* hydroxylated monoclinic HfO2(-111), with 2.3 terminal OH and 2.3 bridging OH per nm², Hf atom (bonded to 4 Br, and to 2 O of the surface) of intact adsorbed HfBr4, coverage 0.76 per nm²: HSE06 ΔSCF on r²SCAN+rVV10 geometries (remark: not checked against measurements; at best metastable, as a reacted form is lower; a bond of the surface opens; less sure for a transition metal in a compound) ΔBE(Hf 4f7/2) vs. gas-phase HfBr4 (reference Hf bonded to 4 Br) -1.75 eV